{"formula": "Ta4Mo5", "sg": "I4/mmm, tetragonal", "case": "Zr_Ta, 1 of 12 replaced", "xc": "rev-vdW-DF2", "electronic density of states near the Fermi level (within about 0.4 eV) [states/eV per atom]": 0.701}
{"formula": "HfTiVSe6", "sg": "Cm", "case": "sheet, 2 layers", "xc": "DFT (r2SCAN)", "net spin moment [μB/atom]": 0.14}